Simulation summary

Q: What does MACE-MPA-0 (machine-learned potential) give for TaNiCoCu3 (R3m)?
A: The E_f is 0.03 eV/atom.

Task: estimate the PBEsol result for pseudocubic Si3P4 (P-43m).
Answer: E_f -0.13 eV/atom

Q: What does mBEEF give for La2SrIn (P4/mmm) (remark: doubtful: it relaxed to a cell whose proportions differ from the given one's by over 8%)?
A: The E_f is -0.22 eV/atom.

Q: What does LDA give for ordered InAs0.25Sb0.75 (Pmm2)?
A: The E_f is -0.12 eV/atom.

Task: estimate the PBEsol result for InGaAl3As5 (Imm2).
Answer: E_f -0.35 eV/atom

Task: estimate the rSCAN result for CaLaNi (I4mm).
Answer: E_f -0.09 eV/atom

Task: estimate the r2SCAN result for NaLi3Be2TeS3 (Cm).
Answer: E_f -1.17 eV/atom

Task: estimate the r2SCAN result for Ta2PdAu3 (P4mm).
Answer: E_f -0.13 eV/atom